* interfacial Ca at coincident Mo(001)/TiN(001), 1 solute per 0.79 nm², 8:9 surface unit cell match, twist angle 45°, TiN strain -0.7% and -0.7%: RPBE (remark: the same calculation in r2SCAN missed its lab check; an idealized interface, with no sites tried inside the TiN) Rice-Wang strengthening energy per solute atom (positive = strengthening, negative = embrittling), solute remaining on the TiN surface 0.50 eV
* Ti at the Ir/TaN coincidence phase boundary, (111) plane of Ir against the N-terminated (0001) plane of WC-type TaN, 1 solute per 1.02 nm², 16:13 surface unit cell match, twist angle 13.9°, TaN strain 2.7% and 2.7%: RPBE (remark: the same calculation in r2SCAN missed its lab check; an idealized interface, with no sites tried inside the TaN; the fracture surfaces are metastable) Rice-Wang strengthening energy per solute atom (positive = strengthening, negative = embrittling), solute remaining on the Ir surface 0.06 eV
* Ar at the Σ5 symmetric tilt grain boundary with [001] tilt axis and (310) GB plane in bcc Mo, areal solute density 1/0.78 nm⁻²: PBEsol (remark: only its sign in r2SCAN was checked against measurements) Rice-Wang change in work of separation per solute atom, solute at its most stable site on either fracture surface (negative if embrittling) -6.42 eV
* Co segregant at the O-terminated Ir(111)/SiO2(0001) coincidence interface (SiO2 as α-quartz), 1 solute per 0.83 nm², 13:4 surface unit cell match, twist angle 13.9°, SiO2 strain -0.4% and -0.4%: RPBE (remark: the same calculation in r2SCAN missed its lab check; an idealized interface, with no sites tried inside the SiO2; the partner has distorted; the fracture surfaces are metastable; the bare oxygen-rich face may have a lower form) Rice-Wang strengthening energy per solute atom (positive = strengthening, negative = embrittling), solute remaining on the Ir surface -0.05 eV
* Ag-decorated (21-31) twin boundary in hcp Ru, areal solute density 1/0.93 nm⁻²: r2SCAN (remark: only its sign was checked against measurements; the host has moments that may be an artifact) Rice-Wang change in work of separation per solute atom, solute at its most stable site on either fracture surface (negative if embrittling) -1.63 eV, change in ideal work of separation per area, solute in its most stable free-surface site on either side -0.28 J m-2
* Rh (fcc) sigma-3 (112)[1-10] symmetric tilt grain boundary containing Zr, areal solute density 1/0.71 nm⁻²: RPBE (remark: only its sign in r2SCAN was checked against measurements) Rice-Wang change in work of separation per solute atom, solute at its most stable site on either fracture surface (negative if embrittling) -0.03 eV
* Mn substituting for Al at the coincidence interface of NiAl(110) with N-terminated wurtzite AlN(000-1), 1 solute per 0.93 nm², 8:11 surface unit cell match, twist angle 12.4°, AlN strain 3.7% and -2.7%: r2SCAN (remark: this method missed its lab check; an idealized interface, with no sites tried inside the AlN; the conductor would break within itself first; includes a transfer of charge that parted faces wouldn't have) Rice-Wang strengthening energy per solute atom (positive = strengthening, negative = embrittling), solute remaining on the AlN surface -0.61 eV, ΔW_sep (solute on the AlN fracture surface) -0.11 J m-2
* Nb at the Cu/TaN coincidence phase boundary, (111) plane of Cu against the Ta-terminated (0001) plane of WC-type TaN, 1 solute per 0.66 nm², 4:3 surface unit cell match, twist angle 30°, TaN strain -0.6% and -0.6%: r2SCAN (remark: this method missed its lab check; an idealized interface, with no sites tried inside the TaN; the host has moments that may be an artifact; the conductor would break within itself first) Rice-Wang strengthening energy per solute atom (positive = strengthening, negative = embrittling), solute remaining on the TaN surface 0.20 eV, ΔW_sep (solute on the TaN fracture surface) 0.05 J m-2
* Re at the Σ5 symmetric tilt grain boundary with [001] tilt axis and (210) GB plane in bcc W, areal solute density 1/0.90 nm⁻²: r2SCAN (remark: only its sign was checked against measurements) Rice-Wang change in work of separation per solute atom, solute at its most stable site on either fracture surface (negative if embrittling) 0.09 eV, change in ideal work of separation per area, solute in its most stable free-surface site on either side 0.02 J m-2
* W at the coincidence interface of Cu(111) with C-terminated 3C-SiC(-1-1-1), one solute atom per 0.72 nm², matched at 13:9 surface cells, rotated by 13.9°, SiC strained by -1.4% and -1.4%: RPBE (remark: the same calculation in r2SCAN missed its lab check; an idealized interface, with no sites tried inside the SiC; includes a transfer of charge that parted faces wouldn't have) Rice-Wang strengthening energy per solute atom (positive = strengthening, negative = embrittling), solute remaining on the SiC surface -0.77 eV
* substitutional Ti on the Co site at the coincidence-site interface of Si-terminated CoSi2(111) and elemental Ru(0001), areal solute density 1/0.86 nm⁻², commensurate 7:13 surface cells, θ = 5.2°, ε(Ru) = 2%, 2%: r2SCAN (remark: this method missed its lab check; an idealized interface, with no sites tried inside the Ru; the conductor would break within itself first) Rice-Wang strengthening energy per solute atom (positive = strengthening, negative = embrittling), solute remaining on the CoSi2 surface 0.70 eV, ΔW_sep (solute on the CoSi2 fracture surface) 0.13 J m-2
* Sb substituting for Si at the coincidence interface of C54 TiSi2(001) with two sheets of graphene, one solute atom per 0.59 nm², matched at 1:4 surface cells, rotated by 0.1°, graphene strained by -2.8% and -3.4%, with a the shortest axis and c the longest: RPBE+D4 (remark: the same calculation in r2SCAN missed its lab check; an idealized interface, with no sites tried inside the graphene; the fracture surfaces are metastable) segregation-induced change in the ideal work of separation per solute atom left on the graphene side (Rice-Wang, negative = embrittling) 4.55 eV
* In at the coincidence interface of Mo(110) with Ru(0001), one solute atom per 1.05 nm², matched at 15:16 surface cells, rotated by 24.7°, Ru strained by 3% and 0.9%: r2SCAN (remark: this method missed its lab check; an idealized interface, with no sites tried inside the Ru) Rice-Wang strengthening energy per solute atom (positive = strengthening, negative = embrittling), solute remaining on the Mo surface -1.71 eV, areal change in interface separation energy caused by the solute, solute left on the Mo surface -0.26 J m-2
* palladium at the coincidence interface joining Ru(0001) to β-Si3N4(0001), 1 solute per 1.58 nm², 25:3 surface unit cell match, twist angle 30°, Si3N4 strain 2.6% and 2.6%: RPBE (remark: the same calculation in r2SCAN missed its lab check; an idealized interface, with no sites tried inside the Si3N4; the fracture surfaces are metastable; includes a transfer of charge that parted faces wouldn't have) Rice-Wang strengthening energy per solute atom (positive = strengthening, negative = embrittling), solute remaining on the Si3N4 surface 0.55 eV
* Hf at the Cu Σ11 (113) symmetric tilt GB with [1-10] tilt axis (fcc), areal solute density 1/0.85 nm⁻²: RPBE (remark: only its sign in r2SCAN was checked against measurements) Rice-Wang embrittlement energy per solute atom, signed negative for embrittlers and positive for cohesion enhancers, solute not redistributed after cleavage 0.80 eV
* Mg solute at the Σ5(310)[001] STGB in fcc Ir, areal solute density 1/0.94 nm⁻²: RPBE (remark: only its sign in r2SCAN was checked against measurements) Rice-Wang embrittlement energy per solute atom, signed negative for embrittlers and positive for cohesion enhancers, solute not redistributed after cleavage -0.02 eV
* Cl substituting for Co at the coincidence interface of B20 CoSi(001) with TiN(001), 1 solute per 0.77 nm², 4:9 surface unit cell match, twist angle 0°, TiN strain -2.4% and -2.4%: PBEsol (remark: the same calculation in r2SCAN missed its lab check; an idealized interface, with no sites tried inside the TiN; the interface was relaxed in a higher electronic state) Rice-Wang strengthening energy per solute atom (positive = strengthening, negative = embrittling), solute remaining on the CoSi surface -3.19 eV
* Co occupying a Ni site at the coincidence-site-lattice Σ7 (321)[-111] symmetric tilt boundary in CsCl-type NiAl, areal solute density 1/0.92 nm⁻²: PBEsol (remark: not checked against measurements) Rice-Wang change in work of separation per solute atom, solute at its most stable site on either fracture surface (negative if embrittling) 0.09 eV
* Mn at the Ir(111)/3C-SiC(111) coincidence interface with Si-terminated SiC, 1 solute per 0.77 nm², 4:3 surface unit cell match, twist angle 30°, SiC strain 1.9% and 1.9%: PBEsol (remark: the same calculation in r2SCAN missed its lab check; an idealized interface, with no sites tried inside the SiC; the conductor would break within itself first; includes a transfer of charge that parted faces wouldn't have) Rice-Wang strengthening energy per solute atom (positive = strengthening, negative = embrittling), solute remaining on the SiC surface 1.02 eV
* N solute atom at a CSL interface of Cu(111) and Ti(0001), areal solute density 1/0.66 nm⁻², commensurate 4:3 surface cells, θ = 30°, ε(Ti) = -0.6%, -0.6%: RPBE (remark: the same calculation in r2SCAN missed its lab check; an idealized interface, with no sites tried inside the Ti; a lower, rearranged form isn't counted; the conductor would break within itself first) Rice-Wang strengthening energy per solute atom (positive = strengthening, negative = embrittling), solute remaining on the Cu surface 3.28 eV
* ruthenium substituted for aluminum at the coincidence interface of NiAl(110) and oxygen-terminated alpha-quartz SiO2(0001), 1 solute per 1.74 nm², 15:8 surface unit cell match, twist angle 30°, SiO2 strain 2.9% and 0.8%: PBEsol (remark: the same calculation in r2SCAN missed its lab check; an idealized interface, with no sites tried inside the SiO2; the partner has distorted; the conductor would break within itself first; the fracture surfaces are metastable; the bare oxygen-rich face may have a lower form) Rice-Wang strengthening energy per solute atom (positive = strengthening, negative = embrittling), solute remaining on the NiAl surface -1.03 eV
* interfacial Mg in the Ir(111)/Ti-TiN(111) coincidence interface (Ti-terminated TiN), 1 solute per 1.02 nm², 16:13 surface unit cell match, twist angle 13.9°, TiN strain 0.8% and 0.8%: RPBE (remark: the same calculation in r2SCAN missed its lab check; an idealized interface, with no sites tried inside the TiN; the conductor would break within itself first) Rice-Wang strengthening energy per solute atom (positive = strengthening, negative = embrittling), solute remaining on the TiN surface 0.57 eV
* Σ3 (112)[1-10] symmetric tilt CSL boundary in CsCl-type RhAl with Al substituted by Ni, areal solute density 1/0.87 nm⁻²: r2SCAN (remark: not checked against measurements) Rice-Wang embrittlement energy per solute atom, signed negative for embrittlers and positive for cohesion enhancers, solute not redistributed after cleavage 0.72 eV, solute-induced change in work of separation, without solute migration to a more stable surface site 0.13 J m-2, free surface segregation energy E_seg (bulk RhAl substitutional reference, solute not moved from its as-cleaved site, exothermic negative) 0.47 eV
* Ta substituting for Co at the Si-terminated CoSi2(111)/bilayer graphene coincidence interface, one solute atom per 1.10 nm², matched at 3:7 surface cells, rotated by 10.9°, graphene strained by 0.1% and 0.1%: r2SCAN+rVV10 (remark: the same calculation in r2SCAN missed its lab check; an idealized interface, with no sites tried inside the graphene; a lower, rearranged form isn't counted) Rice-Wang strengthening energy per solute atom (positive = strengthening, negative = embrittling), solute remaining on the CoSi2 surface -0.03 eV, ΔW_sep (solute on the CoSi2 fracture surface) 0.00 J m-2